First-principles data

half-Heusler ScPdSb (F-43m), at 1.5 GPa | PET-OMAD-S (machine-learned potential) | mean phonon thermal conductivity κ<sub>ph</sub> at a temperature of 300 K: 13.64 W/(m K) | average lattice thermal conductivity of the isotopically pure crystal at room temperature: 13.91 W/(m K)
hexagonal ordered Si<sub>0.5</sub>Ge<sub>0.5</sub> (P-6m2), +1.2% (0001) biaxial strain | Tersoff (force field) | V/N: 22 Å^3/atom